rutile TiO2 (P42/mnm), vacancy of O, charge +1, spin 1/2, about Cs symmetry, nucleus: Ti with 6 O at 1.87 to 2.02 Å, 2.82 Å from the atom with the most spin by DFT-HSE06 (remark: hardly checked against measurements for such a metal; the defect's images may have set the spin's place; much of the isotropic part may be the PAW potential's error; its structure isn't quite that of the measured centre; the orbital term is left out, and may be large) => principal ⁴⁷Ti hyperfine value (smallest in size) -0.12 MHz, principal ⁴⁷Ti hyperfine value (middle in size) 2.69 MHz, principal ⁴⁷Ti hyperfine value (largest in size) 5.35 MHz, core-polarization part of the isotropic ⁴⁷Ti hyperfine coupling 6.06 MHz